α-quartz SiO2(0001) with 9.7 F per nm², etch step (*O)SiF3 + Cl(g) → *O• + SiClF3(g) (Cl• breaking the last Si-O back bond, from the Si side; once the site has reacted with 1 HF), 1.44 nm² cell; transition-state theory on r²SCAN+rVV10 (remark: this method missed its lab check on barriers; semilocal DFT tends to lower or remove radicals' barriers; the products lie above the transition state); log10 of the first-order rate constant in s⁻¹ for reaction of the adsorbed reactant at 25 °C: -9.8; log10 of the first-order rate constant in s⁻¹ for reaction of the adsorbed reactant at 250 °C: -0.4